phonons alone in r²SCAN, at 300 K run on Cu₄TlSe₃ (P4/mmm, #123) finished: electronic mean free path ℓ at T = 300 K calculated with r²SCAN = 5.1 nm
r2SCAN run on YAgIn2 (I4/mmm) finished: lowest Drude plasma frequency in any crystal direction = 3.56 eV, ħω_p (largest principal component) = 5.20 eV, plasma frequency along the a axis = 5.20 eV, plasma frequency for light polarized along b = 5.20 eV, plasma frequency ω_p along c = 3.56 eV, root-mean-square band velocity at E_F = 8.21 10⁵ m/s